First-principles data

[DFT (PBEsol)] C54 TiSi2(001)/Ti-terminated TiN(111) coincidence interface containing interstitial O, one solute atom in 1.38 nm², cells matched 7:19 at the surfaces, in-plane twist 4.2°, TiN strains -3.1% and -3.6%, abc setting ordered shortest to longest (remark: not checked against measurements; an idealized interface, with no sites tried inside the TiN; the host has moments that may be an artifact; the interface was relaxed in a higher electronic state): segregation energy from an interstitial site in bulk TiSi2 (negative if bound) (most stable site) = -2.68 eV
[DFT (PBEsol)] interstitial C at the coincidence interface of C54 TiSi2(001) with Si-terminated 3C-SiC(111), one solute atom in 0.59 nm², cells matched 3:7 at the surfaces, in-plane twist 10.7°, SiC strains 1.6% and 1%, abc setting ordered shortest to longest (remark: not checked against measurements; an idealized interface, with no sites tried inside the SiC): segregation energy from an interstitial site in bulk TiSi2 (negative if bound) (most stable site) = -1.37 eV
[r2SCAN+rVV10] interstitial N at the coincidence interface of C54 TiSi2(001) with two sheets of graphene, most stable interstitial site, one solute atom per 0.59 nm², matched at 1:4 surface cells, rotated by 0.1°, graphene strained by -2.8% and -3.4%, with a the shortest axis and c the longest (remark: not checked against measurements; an idealized interface, with no sites tried inside the graphene): segregation energy from an interstitial site in bulk TiSi2 (negative if bound) = -1.93 eV
[r2SCAN meta-GGA] (131) twin boundary of C54 TiSi2 with an interstitial O atom, most stable interstitial site, one solute atom per 0.73 nm², with a the shortest axis and c the longest (remark: not checked against measurements): segregation energy from an interstitial site in bulk TiSi2 (negative if bound) = -1.13 eV
[RPBE] interstitial C at the metastable form of the coincidence interface of C54 TiSi2(001) with N-terminated wurtzite AlN(000-1), one solute atom in 0.79 nm², cells matched 4:9 at the surfaces, in-plane twist 0.1°, AlN strains 2.5% and 1.9%, abc setting ordered shortest to longest (remark: not checked against measurements; an idealized interface, with no sites tried inside the AlN; the clean interface may be only metastable): segregation energy from an interstitial site in bulk TiSi2 (negative if bound) (most stable site) = -1.93 eV
[DFT (PBEsol)] interstitial F at the coherent interface of C54 TiSi2(001) with O-terminated α-quartz SiO2(0001), one solute atom in 0.59 nm², cells matched 1:1 at the surfaces, in-plane twist 0.1°, SiO2 strains -2.9% and -3.4%, abc setting ordered shortest to longest (remark: not checked against measurements; an idealized interface, with no sites tried inside the SiO2): segregation energy from an interstitial site in bulk TiSi2 (negative if bound) (most stable site) = -3.73 eV